GeSiN₂O (space group Cc) was studied in DFT-PBEsol, where its lattice constant a equals 9.148 Å, its lattice constant b equals 5.646 Å, its lattice constant c equals 4.991 Å, its density equals 3.729 g/cm³, its mean distance to the nearest neighbour equals 1.699 Å and its β of the conventional cell equals 90.69 °. Within rVV10, B₆N₅P (space group R32) is found to have a lattice constant a of 4.581 Å, a lattice constant c of 20.83 Å, a density of 2.182 g/cm³ and a mean distance to the nearest neighbour of 1.504 Å. Within DFT-PBE, Cd₃Zn₃Se₂Te₄ (space group P3m1) (+2% uniaxial strain along [1-100]) is found to have a lattice constant a of 4.469 Å, a lattice constant c of 21.60 Å, a density of 5.416 g/cm³, a mean distance to the nearest neighbour of 2.647 Å, a shortest distance from Te to its first shell of neighbours of 2.659 Å and a longest distance from Te to its first shell of neighbours of 2.848 Å. Within DFT-PBE, TiHfCN (space group P4/mmm) (+2% biaxial strain in the (001) plane) is found to have a lattice constant a of 3.246 Å, a lattice constant c of 4.376 Å, a density of 9.089 g/cm³, a mean distance to the nearest neighbour of 2.188 Å, a shortest distance from Hf to its first shell of neighbours of 2.188 Å and a longest distance from Hf to its first shell of neighbours of 2.295 Å. MnNiZn₂Te₄ (space group Pmm2) (-2% biaxial strain in the (001) plane) was studied in DFT-PBE (remark: doubtful), where its lattice constant a equals 4.231 Å, its lattice constant b equals 8.414 Å, its lattice constant c equals 6.280 Å, its density equals 5.606 g/cm³, its mean distance to the nearest neighbour equals 2.592 Å and its shortest distance from Zn to its first shell of neighbours equals 2.650 Å. antifluorite Rb2O (space group Fm-3m) was studied in DFT-PBEsol, where its lattice constant a equals 6.687 Å, its density equals 4.153 g/cm³ and its mean distance to the nearest neighbour equals 2.895 Å. Measurements on it find a = 6.74 Å (fluorite, X-ray diffraction) and a density of 4 g/cm³. IrNi₇Si₄ (space group P-3m1) was studied in DFT-PBE, where its lattice constant a equals 3.931 Å, its lattice constant c equals 10.18 Å, its density equals 8.721 g/cm³ and its mean distance to the nearest neighbour equals 2.348 Å. Within DFT-r2SCAN, TiGeSiO6 (space group P2) (-2% biaxial strain in the (001) plane) is found to have a lattice constant a of 5.171 Å, a lattice constant b of 5.812 Å, a lattice constant c of 5.501 Å, a density of 2.761 g/cm³, a mean distance to the nearest neighbour of 1.670 Å and a shortest distance from Si to its first shell of neighbours of 1.605 Å. fcc rhodium was studied in DFT-PBEsol, where its lattice constant a equals 3.783 Å, its density equals 12.63 g/cm³ and its mean distance to the nearest neighbour equals 2.675 Å. Measurements on Rh (Fm-3m) find a = 3.8 Å (fcc) and a density of 12.4 g/cm³ (fcc, 293 K). Ni6GeSi (space group P4/mmm) (-1% uniaxial strain along [001]) was studied in DFT-PBE, where its lattice constant a equals 3.555 Å, its lattice constant c equals 7.016 Å, its density equals 8.481 g/cm³, its mean distance to the nearest neighbour equals 2.475 Å, its shortest distance from Si to its first shell of neighbours equals 2.462 Å and its longest distance from Si to its first shell of neighbours equals 2.514 Å. Within DFT-PBE, Zn₄SnSeTe₄ (space group P4mm) is found to have a lattice constant a of 3.939 Å, a lattice constant c of 18.41 Å, a density of 5.638 g/cm³ and a mean distance to the nearest neighbour of 2.819 Å. Sc₂GaAlO₆ (space group Cm) (-0.75% uniaxial strain along [100]) was studied in DFT-PBEsol, where its lattice constant a equals 11.68 Å, its lattice constant b equals 3.056 Å, its lattice constant c equals 6.375 Å, its density equals 4.305 g/cm³, its mean distance to the nearest neighbour equals 1.922 Å and its shortest distance from Al to its first shell of neighbours equals 1.900 Å.